Ag2Ga2Se3S (C2, no. 5), hole-type charge carriers by HSE06 with spin–orbit coupling => Seebeck coefficient at 300 K (doping 1e+18 per cm³) 454 μV/K, Seebeck coefficient at 300 K (doping 1e+19 per cm³) 264 μV/K, Seebeck coefficient at 300 K (doping 1e+20 per cm³) 125 μV/K, Seebeck coefficient at 300 K (doping 1e+21 per cm³) 68 μV/K